Calculations on MgCa2N2 in C2/m, no. 12 (+1% isotropic strain within the (001) plane) with r2SCAN+D3(BJ)-ATM yield an energy relative to the unstrained cell of 1.705 meV/atom and a mean in-plane stress, positive in tension of 1.577 GPa. Calculations on GaAl3P3As in Pmm2 with HSE06 (remark: doubtful: it includes the strain energy of another functional's geometry) yield an energy of formation of -0.65 eV per atom. With mBJ, we obtain for PtCs2SSe in Imm2, no. 44 a computed band gap of 1.68 eV. With r²SCAN, we obtain for ScKSe2 in R-3m, no. 166 a static permittivity of 13.5.